{"formula": "gaseous MoMeCl5", "case": "name: pentachloro(methyl)molybdenum", "xc": "ωB97X-D3(BJ)", "largest Cl-Mo-Cl angle [degrees]": 172}
{"formula": "gaseous MoMeCl3⁻", "case": "quartet, anion of: trichloro(methyl)molybdenum", "xc": "ωB97X-D3(BJ)", "largest Cl-Mo-Cl angle [degrees]": 147}